Calculated properties

We ran r²SCAN on a neutral Br-site vacancy (next to 3 Fe) in rhombohedral Br4 Fe1 Mn1 (space group R-3m, no. 166) (24-atom cell) (remark: doubtful: the cell, or its vacuum, may be too small for this result) and found that its density of states within about 0.4 eV of the Fermi level is 0.185 states/eV per atom.

We ran optPBE-vdW on ZnInGeAs3 (space group Cm) and found that its density of states within about 0.4 eV of the Fermi level is 0.070 states/eV per atom.

We ran HSE06 on a Cu-for-Pd substitution in cubic In1 Mg1 Ni1 Pd1 (space group F-43m, no. 216) (25% Cu) and found that its density of states within about 0.4 eV of the Fermi level is 0.325 states/eV per atom.

We ran PBEsol on a neutral Fe-on-Pd antisite defect in hexagonal Fe1 Pd3 (space group P6<sub>3</sub>/mmc, no. 194) (24-atom cell) and found that its density of states within about 0.4 eV of the Fermi level is 0.836 states/eV per atom, its spin polarisation near the Fermi level is -48.36 %, its net spin moment of the cell is 27.27 μB and its largest spin moment on one atom is 3.271 μB.

When tetragonal Rh1 Ti2 (space group I4/mmm, no. 139) is calculated with HSEsol, the density of states within about 0.4 eV of the Fermi level is 0.341 states/eV per atom.

We ran PBEsol+SOC on AlB2-type zirconium diboride (space group P6/mmm, no. 191) and found that its density of states within about 0.4 eV of the Fermi level is 0.104 states/eV per atom.

We ran r2SCAN+rVV10 on Zr4VIrGa2 (space group I4/mmm) and found that its density of states within about 0.4 eV of the Fermi level is 0.754 states/eV per atom.

We ran r2SCAN+SOC on a neutral Au-on-Sc antisite defect in rhombohedral Al3 Au1 Sc2 (space group R-3m, no. 166) (24-atom cell) and found that its density of states within about 0.4 eV of the Fermi level is 0.594 states/eV per atom.

We ran BEEF-vdW on orthorhombic Al1 Ni1 O4 (space group Pmmm, no. 47) and found that its density of states within about 0.4 eV of the Fermi level is 0.593 states/eV per atom, its spin polarisation near the Fermi level is -60.83 % and its largest spin moment on one atom is 0.312 μB.

When a Zn-for-Al substitution in orthorhombic Al1 In2 Sc5 (space group Fmmm, no. 69) (1 in 4) is calculated with r²SCAN, the density of states within about 0.4 eV of the Fermi level is 1.088 states/eV per atom.

When Sn substituting for Ge in CoNiGe4 (space group Fmmm) (1 in 16) is calculated with LDA, the density of states within about 0.4 eV of the Fermi level is 0.410 states/eV per atom.

We ran BEEF-vdW on a neutral Ge-site vacancy (next to 1 Ge and 3 Si) in trigonal Ge1 Si4 Sn1 (space group P3m1, no. 156) (36-atom cell) and found that its density of states within about 0.4 eV of the Fermi level is 0.169 states/eV per atom.

We ran MN15-L on a Rh-for-Co substitution in tetragonal Co1 P1 Zr4 (space group P4/mcc, no. 124) (1 in 4) and found that its density of states within about 0.4 eV of the Fermi level is 0.940 states/eV per atom.

When a W-for-Ta substitution in tetragonal Al1 Si1 Ta4 (space group I422, no. 97) (1 in 16) is calculated with PBEsol, the density of states within about 0.4 eV of the Fermi level is 0.627 states/eV per atom.

We ran PBEsol on a Ge-for-As substitution (9-fold site) in hexagonal As4 Rh6 Sr1 (space group P-6m2, no. 187) (1 in 12) and found that its density of states within about 0.4 eV of the Fermi level is 0.466 states/eV per atom.

We ran HSE06 on a neutral Rh-site vacancy in cubic Rh1 Sb1 Zn1 (space group F-43m, no. 216) (24-atom cell) and found that its density of states within about 0.4 eV of the Fermi level is 0.452 states/eV per atom.

When tetragonal Ge1 In4 S3 (space group I4/mmm, no. 139) is calculated with LDA (remark: doubtful), the density of states within about 0.4 eV of the Fermi level is 0.259 states/eV per atom.

We ran HSEsol on a Hf-for-La substitution in tetragonal Ga2 La1 Sc1 (space group P4/mmm, no. 123) (1 in 8) and found that its density of states within about 0.4 eV of the Fermi level is 0.449 states/eV per atom.

When a Ta-for-Cu substitution (site 2 of 2) in famatinite-type Cu<sub>3</sub>SbSe<sub>4</sub> (1 in 12) is calculated with r2SCAN+SOC, the density of states within about 0.4 eV of the Fermi level is 0.384 states/eV per atom.

When a neutral Co-on-Al antisite defect (next to 6 Al, 2 Co, 4 Ni and 2 Rh) in orthorhombic Al6 Co1 Ni4 Rh1 (space group Pmm2, no. 25) (24-atom cell) is calculated with PBEsol, the density of states within about 0.4 eV of the Fermi level is 0.613 states/eV per atom, the spin polarisation near the Fermi level is -19.51 % and the largest spin moment on one atom is 1.514 μB.

When a neutral Ru-on-Co antisite defect in tetragonal B1 Co2 Ru1 Zr1 (space group P4/mmm, no. 123) (30-atom cell) is calculated with r2SCAN+rVV10, the density of states within about 0.4 eV of the Fermi level is 0.331 states/eV per atom, the spin polarisation near the Fermi level is -41.73 %, the net spin moment of the cell is 6.964 μB and the largest spin moment on one atom is 0.906 μB.

We ran LDA on a neutral Al-on-Mg antisite in Mg2Pt4AlSi3 (space group P-4m2) (40-atom cell) and found that its density of states within about 0.4 eV of the Fermi level is 0.406 states/eV per atom.

When orthorhombic Al3 Mn1 V12 (space group Pmmm, no. 47) is calculated with SG4, the density of states within about 0.4 eV of the Fermi level is 1.169 states/eV per atom.

We ran LDA on Bi substituting for Nb in beta-Nb2C (space group P-31m) (1 in 18) and found that its density of states within about 0.4 eV of the Fermi level is 0.501 states/eV per atom.